{"formula": "HgCdS2", "sg": "Pna21", "xc": "r²SCAN+rVV10", "crystallographic density Dx [g/cm^3]": 6.18, "energy above the convex hull of competing phases [meV atom⁻¹]": 25, "E_coh [eV/atom]": 2.54}
{"formula": "LiGaS2", "sg": "I-42d", "experiment": "LiGaS2 (Pna21): density 2.94 g/cm³ (calculated X-ray density)", "xc": "r²SCAN", "crystallographic density Dx [g/cm^3]": 2.93, "E_coh [eV/atom]": 3.77}
{"formula": "Ta3Ru", "sg": "P4/mmm", "xc": "r²SCAN", "crystallographic density Dx [g/cm^3]": 15.91, "energy above the convex hull of competing phases [meV atom⁻¹]": -28, "E_coh [eV/atom]": 7.85, "density of states at the Fermi level [per eV per atom]": 0.36}
{"formula": "Ti8VReOs2B12", "sg": "Pmmm", "xc": "PBEsol", "crystallographic density Dx [g/cm^3]": 7.97, "energy above the convex hull of competing phases [meV atom⁻¹]": 25, "density of states at the Fermi level [per eV per atom]": 0.21}